[DFT-HSE06] bixbyite In2O3 (Ia-3), Ru on In's site, charge +1, spin 1, on the In site with 6 O at a mean 2.18 Å, about Ci symmetry, nucleus: In with 6 O at 2.12 to 2.30 Å, 3.34 Å from the atom with the most spin, mean of 2 alike: ¹¹⁵In nuclear quadrupole coupling constant = 171 MHz, electric field gradient asymmetry parameter = 0.74, Voronoi spin population of the atom = 0.009 electrons, l = 0 projected spin population in the atom's PAW sphere = 0.005 electrons, p-orbital spin population in the atom's PAW sphere = 0.005 electrons, integrated d spin density inside the atomic PAW sphere = 0.001 electrons
[r2SCAN on HSE06 geometries] wurtzite GaN (P63mc), In on Ga's site next to Li on Ga's site, charge -1, spin 1/2, about Cs symmetry, nucleus: In with 4 N at 2.08 to 2.13 Å, part of the defect, 5.05 Å from the atom with the most spin: ¹¹⁵In nuclear quadrupole coupling constant = -101 MHz, Voronoi spin population of the atom = 0.003 electrons